1. La₂Pt₃AgAl₄ in P-4m2, No. 115: DFT (r2SCAN) occupation n_4d per Ag atom 9.7, centroid of the occupied Ag 4d PDOS (E_F = 0) -5.62 eV, occupation n_3p per Al atom 2.1, centroid of the occupied Al 3p PDOS (E_F = 0) -2.98 eV
2. C₁₅H₁₅NO₄S in P-1, No. 2: r²SCAN+rVV10 occupation n_2p per C atom 2.8, centroid of the occupied C 2p PDOS (E_VBM = 0) -4.72 eV, occupation n_1s per H atom 0.7, centroid of the occupied H 1s PDOS (E_VBM = 0) -5.47 eV, occupation n_2p per O atom 4.7, centroid of the occupied O 2p PDOS (E_VBM = 0) -4.13 eV
3. NaAlNb(PO₄)₃ in R3c, No. 161: DFT (r2SCAN) occupation n_2p per O atom 5.0, centroid of the occupied O 2p PDOS (E_VBM = 0) -3.16 eV
4. Sc₃ZrNi₄ in R-3m, No. 166: DFT (r2SCAN) occupation n_3d per Sc atom 1.9, centroid of the occupied Sc 3d PDOS (E_F = 0) -2.27 eV, occupation n_4d per Zr atom 3.3, centroid of the occupied Zr 4d PDOS (E_F = 0) -2.56 eV, occupation n_3d per Ni atom 8.9, centroid of the occupied Ni 3d PDOS (E_F = 0) -2.18 eV
5. Ca₃Rh₂As₄ in C2/m, No. 12: DFT (r2SCAN) occupation n_4d per Rh atom 8.4, centroid of the occupied Rh 4d PDOS (E_F = 0) -3.10 eV, occupation n_4s per As atom 1.7, centroid of the occupied As 4s PDOS (E_F = 0) -11.43 eV, occupation n_4p per As atom 4.0, centroid of the occupied As 4p PDOS (E_F = 0) -3.44 eV
6. K₃Cu₂CrCl₉ in C2/m, No. 12: r²SCAN+U occupation n_3p per K atom 6.0, centroid of the occupied K 3p PDOS (E_F = 0) -12.35 eV, occupation n_3d per Cu atom 9.6, centroid of the occupied Cu 3d PDOS (E_F = 0) -2.49 eV, occupation n_3d per Cr atom 4.4, centroid of the occupied Cr 3d PDOS (E_F = 0) -2.58 eV
7. BaMn2Ti2O7 in Imm2: r²SCAN+U occupation n_5p per Ba atom 5.9, centroid of the occupied Ba 5p PDOS (E_VBM = 0) -11.67 eV, occupation n_3d per Mn atom 5.2, centroid of the occupied Mn 3d PDOS (E_VBM = 0) -2.65 eV, occupation n_3d per Ti atom 2.0, centroid of the occupied Ti 3d PDOS (E_VBM = 0) -4.21 eV
8. ThRu₃B₂ in P6/mmm, No. 191: DFT (r2SCAN) occupation n_2p per B atom 2.3, centroid of the occupied B 2p PDOS (E_F = 0) -3.74 eV
9. β-PdCl2 in R-3: r²SCAN+rVV10 occupation n_4d per Pd atom 8.8, centroid of the occupied Pd 4d PDOS (E_VBM = 0) -2.04 eV, occupation n_3p per Cl atom 5.3, centroid of the occupied Cl 3p PDOS (E_VBM = 0) -3.10 eV
10. Ho₃Tl₅ in Cmcm, No. 63: DFT (r2SCAN) occupation n_5d per Ho atom 2.1, centroid of the occupied Ho 5d PDOS (E_F = 0) -2.16 eV, occupation n_6s per Tl atom 1.3, centroid of the occupied Tl 6s PDOS (E_F = 0) -6.77 eV, occupation n_6p per Tl atom 2.0, centroid of the occupied Tl 6p PDOS (E_F = 0) -2.64 eV
11. MnRu4Al5 in P4/mmm: DFT (r2SCAN) occupation n_3d per Mn atom 5.7, centroid of the occupied Mn 3d PDOS (E_F = 0) -3.16 eV, occupation n_4d per Ru atom 7.6, centroid of the occupied Ru 4d PDOS (E_F = 0) -2.18 eV, occupation n_3p per Al atom 2.1, centroid of the occupied Al 3p PDOS (E_F = 0) -3.75 eV
12. Zr4InGe7 in I-4m2: DFT (r2SCAN) occupation n_4s per Ge atom 1.4, centroid of the occupied Ge 4s PDOS (E_F = 0) -8.88 eV, occupation n_4p per Ge atom 2.7, centroid of the occupied Ge 4p PDOS (E_F = 0) -3.47 eV
13. InSn₂Br₅ in I4/mcm, No. 140: r²SCAN+rVV10 occupation n_5s per In atom 2.0, centroid of the occupied In 5s PDOS (E_VBM = 0) -2.04 eV, occupation n_5p per In atom 0.8, occupation n_5s per Sn atom 1.9, centroid of the occupied Sn 5s PDOS (E_VBM = 0) -4.99 eV, occupation n_5p per Sn atom 1.5
14. YNiRhSi₂ in I-4m2, No. 119: DFT (r2SCAN) occupation n_3p per Si atom 2.9, centroid of the occupied Si 3p PDOS (E_F = 0) -3.90 eV
15. La₂ZrPt₄Ga₃ in P-4m2, No. 115: DFT (r2SCAN) occupation n_5d per Pt atom 8.9, centroid of the occupied Pt 5d PDOS (E_F = 0) -3.78 eV, occupation n_4s per Ga atom 1.2, centroid of the occupied Ga 4s PDOS (E_F = 0) -6.98 eV, occupation n_4p per Ga atom 2.2, centroid of the occupied Ga 4p PDOS (E_F = 0) -3.14 eV
16. NaLaCoWO₆ in P2₁, No. 4: r²SCAN+U occupation n_5d per W atom 3.0, centroid of the occupied W 5d PDOS (E_VBM = 0) -4.91 eV, occupation n_2p per O atom 4.9, centroid of the occupied O 2p PDOS (E_VBM = 0) -2.97 eV
17. HfNb2Fe in Cmcm: DFT (r2SCAN) occupation n_5d per Hf atom 3.0, centroid of the occupied Hf 5d PDOS (E_F = 0) -1.99 eV, occupation n_4d per Nb atom 4.3, centroid of the occupied Nb 4d PDOS (E_F = 0) -2.13 eV, occupation n_3d per Fe atom 6.9, centroid of the occupied Fe 3d PDOS (E_F = 0) -2.17 eV
18. PbInSeI in R3m, No. 160: r²SCAN+rVV10 occupation n_6s per Pb atom 2.0, centroid of the occupied Pb 6s PDOS (E_VBM = 0) -8.15 eV, occupation n_6p per Pb atom 1.6, occupation n_5s per In atom 1.9, centroid of the occupied In 5s PDOS (E_VBM = 0) -3.80 eV, occupation n_5p per In atom 1.0
19. Zr₂CuSb₃ in P-4m2, No. 115: DFT (r2SCAN) occupation n_4d per Zr atom 3.2, centroid of the occupied Zr 4d PDOS (E_F = 0) -2.13 eV, occupation n_3d per Cu atom 9.7, centroid of the occupied Cu 3d PDOS (E_F = 0) -2.97 eV, occupation n_5s per Sb atom 1.6, centroid of the occupied Sb 5s PDOS (E_F = 0) -9.40 eV
20. La₈As₃PS₄ in R-3m, No. 166: r²SCAN+rVV10 occupation n_5d per La atom 2.0, occupation n_4f per La atom 0.2, centroid of the occupied La 4f PDOS (E_F = 0) -2.39 eV, occupation n_4s per As atom 1.4, centroid of the occupied As 4s PDOS (E_F = 0) -10.49 eV, occupation n_4p per As atom 3.7
21. C₁₂H₁₆N₂O in P-1, No. 2: r²SCAN+rVV10 occupation n_2p per N atom 3.3, centroid of the occupied N 2p PDOS (E_VBM = 0) -5.77 eV
22. Ba4PI2Br in P2/m: r²SCAN+rVV10 occupation n_4p per Br atom 5.7, centroid of the occupied Br 4p PDOS (E_F = 0) -6.39 eV
23. BaMnCuAs2 in I-4m2: DFT (r2SCAN) occupation n_4s per As atom 1.8, centroid of the occupied As 4s PDOS (E_F = 0) -11.06 eV, occupation n_4p per As atom 4.4, centroid of the occupied As 4p PDOS (E_F = 0) -2.97 eV
24. C₉H₉FN₂O in P-1, No. 2: r²SCAN+rVV10 occupation n_2p per C atom 2.7, centroid of the occupied C 2p PDOS (E_VBM = 0) -5.01 eV, occupation n_1s per H atom 0.7, centroid of the occupied H 1s PDOS (E_VBM = 0) -5.87 eV, occupation n_2p per O atom 4.7, centroid of the occupied O 2p PDOS (E_VBM = 0) -3.45 eV